Within HSE06 + SOC, GaP0.3125Sb0.6875/Hg0.3125Cd0.6875S on InP(110) (remark: this method failed a lab check: barrier for electrons) is found to have an electron barrier from the first layer into the second of -0.876 eV.
Zn0.375Cd0.625Se/Zn0.1875Mg0.8125Se on InP(001) was studied in HSE06 + SOC, where its electron barrier from the first layer into the second equals 0.901 eV, its hole barrier from the first layer into the second equals 0.700 eV, its computed first layer's gap equals 1.62 eV and its computed second layer's gap equals 3.22 eV.
In$_{0.1875}$Al$_{0.125}$Ga$_{0.6875}$As/AlP, pseudomorphic on GaAs(001) was studied in HSE06 + SOC, where its electron barrier from the first layer into the second equals -0.268 eV, its hole barrier from the first layer into the second equals 0.924 eV, its computed first layer's gap equals 1.23 eV and its computed second layer's gap equals 1.89 eV.
InAs/In$_{0.5}$Al$_{0.5}$As$_{0.75}$Sb$_{0.25}$, pseudomorphic on InAs$_{0.5}$P$_{0.5}$(001) was studied in HSE06 + SOC, where its electron barrier from the first layer into the second equals 0.718 eV, its hole barrier from the first layer into the second equals 0.0587 eV, its computed first layer's gap equals 0.315 eV and its computed second layer's gap equals 1.09 eV.
InAs$_{0.875}$Sb$_{0.125}$/In$_{0.1875}$Al$_{0.8125}$As$_{0.6875}$Sb$_{0.3125}$, pseudomorphic on InAs(001) was studied in HSE06 + SOC, where its electron barrier from the first layer into the second equals 1.09 eV, its hole barrier from the first layer into the second equals 0.132 eV, its computed first layer's gap equals 0.136 eV and its computed second layer's gap equals 1.36 eV.
Within HSE06 + SOC, GaAs$_{0.25}$Sb$_{0.75}$/In$_{0.25}$Al$_{0.75}$As, pseudomorphic on InP(001) is found to have an electron barrier from the first layer into the second of 0.148 eV, a hole barrier from the first layer into the second of 0.971 eV, a computed first layer's gap of 0.634 eV and a computed second layer's gap of 1.75 eV.
Within HSE06 + SOC, In$_{0.375}$Ga$_{0.625}$As$_{0.875}$Sb$_{0.125}$/Al$_{0.625}$Ga$_{0.375}$As$_{0.5}$Sb$_{0.5}$, pseudomorphic on InP(001) is found to have an electron barrier from the first layer into the second of 0.979 eV, a hole barrier from the first layer into the second of 0.0767 eV, a computed first layer's gap of 0.502 eV and a computed second layer's gap of 1.56 eV.
In$_{0.5625}$Ga$_{0.4375}$As/InAs$_{0.125}$P$_{0.875}$, pseudomorphic on InP(001) was studied in HSE06 + SOC, where its electron barrier from the first layer into the second equals 0.268 eV, its hole barrier from the first layer into the second equals 0.365 eV, its computed first layer's gap equals 0.601 eV and its computed second layer's gap equals 1.23 eV.
β-Al$_{0.25}$Ga$_{1.75}$O$_3$/β-Al$_{1.5}$Ga$_{0.5}$O$_3$, pseudomorphic on β-Al$_{0.75}$Ga$_{1.25}$O$_3$(010) was studied in a dielectric-dependent hybrid + SOC, where its electron barrier from the first layer into the second equals 1.27 eV, its computed first layer's gap equals 5.42 eV and its computed second layer's gap equals 6.86 eV.
Within HSE06 + SOC, In$_{0.375}$Ga$_{0.625}$As/In$_{0.1875}$Al$_{0.8125}$As$_{0.875}$Sb$_{0.125}$, pseudomorphic on In$_{0.375}$Ga$_{0.625}$As(001) is found to have an electron barrier from the first layer into the second of 0.765 eV, a hole barrier from the first layer into the second of 0.267 eV, a computed first layer's gap of 0.743 eV and a computed second layer's gap of 1.78 eV.
β-Ga2O3/β-Al1.25Ga0.75O3 on β-Ga2O3(010) was studied in a dielectric-dependent hybrid + SOC, where its electron barrier from the first layer into the second equals 1.27 eV, its computed first layer's gap equals 5.04 eV and its computed second layer's gap equals 6.37 eV.
Within HSE06 + SOC, Zn$_{0.4375}$Cd$_{0.5625}$Se/Zn$_{0.375}$Mg$_{0.625}$Se$_{0.875}$Te$_{0.125}$, pseudomorphic on InP(001) is found to have an electron barrier from the first layer into the second of 0.752 eV, a hole barrier from the first layer into the second of 0.138 eV, a computed first layer's gap of 1.68 eV and a computed second layer's gap of 2.57 eV.
Within HSE06 + SOC, In0.5Ga0.5As0.9375Sb0.0625/In0.25Al0.75As0.5Sb0.5 on InP(001) is found to have an electron barrier from the first layer into the second of 0.951 eV, a hole barrier from the first layer into the second of -0.0684 eV, a computed first layer's gap of 0.562 eV and a computed second layer's gap of 1.44 eV.
InAs/In$_{0.125}$Al$_{0.5625}$Ga$_{0.3125}$As$_{0.3125}$Sb$_{0.6875}$, pseudomorphic on InP(001) was studied in HSE06 + SOC, where its electron barrier from the first layer into the second equals 1.17 eV, its hole barrier from the first layer into the second equals -0.269 eV, its computed first layer's gap equals 0.319 eV and its computed second layer's gap equals 1.22 eV.
Within HSE06 + SOC, CdSe0.125Te0.875/Zn0.625Cd0.375Te on MgTe(110) is found to have an electron barrier from the first layer into the second of 0.230 eV, a hole barrier from the first layer into the second of -0.121 eV, a computed first layer's gap of 1.17 eV and a computed second layer's gap of 1.28 eV.
Within HSE06 + SOC, In0.25Ga0.75As0.25Sb0.75/In0.5625Al0.4375As0.5Sb0.5 on InAs(001) is found to have an electron barrier from the first layer into the second of 0.227 eV, a hole barrier from the first layer into the second of 0.345 eV, a computed first layer's gap of 0.347 eV and a computed second layer's gap of 0.919 eV.
Within HSE06 + SOC, In$_{0.25}$Ga$_{0.75}$As$_{0.25}$Sb$_{0.75}$/In$_{0.25}$Al$_{0.1875}$Ga$_{0.5625}$As$_{0.25}$Sb$_{0.75}$, pseudomorphic on InAs(001) is found to have an electron barrier from the first layer into the second of 0.203 eV, a hole barrier from the first layer into the second of 0.0936 eV, a computed first layer's gap of 0.347 eV and a computed second layer's gap of 0.643 eV.
Si0.6875Ge0.3125/Si0.53125Ge0.46875 on Si(001) was studied in HSE06 + SOC, where its electron barrier from the first layer into the second equals 0.0645 eV, its hole barrier from the first layer into the second equals -0.161 eV, its computed first layer's gap equals 0.896 eV and its computed second layer's gap equals 0.799 eV.
Within HSE06 + SOC, ZnO/Cd$_{0.25}$Zn$_{0.75}$O, pseudomorphic on Cd$_{0.125}$Zn$_{0.875}$O(0001) is found to have an electron barrier from the first layer into the second of -0.498 eV, a computed first layer's gap of 2.48 eV and a computed second layer's gap of 1.89 eV.
Within a dielectric-dependent hybrid + SOC, La$_{0.5}$Bi$_{0.5}$ScO$_3$/K$_{0.5}$Na$_{0.5}$SbO$_3$, pseudomorphic on GdScO$_3$(001) (remark: this method failed a lab check: barrier for electrons) is found to have an electron barrier from the first layer into the second of -3.08 eV.
In$_{0.1875}$Ga$_{0.8125}$As$_{0.5625}$P$_{0.4375}$/In$_{0.125}$Al$_{0.875}$As, pseudomorphic on GaAs(001) was studied in HSE06 + SOC, where its electron barrier from the first layer into the second equals 0.0910 eV, its hole barrier from the first layer into the second equals 0.255 eV, its computed first layer's gap equals 1.52 eV and its computed second layer's gap equals 1.87 eV.
Hg0.5Zn0.5Se/In0.6875Al0.3125P on InP(110) was studied in HSE06 + SOC (remark: this method failed a lab check: barrier for electrons), where its electron barrier from the first layer into the second equals 0.861 eV.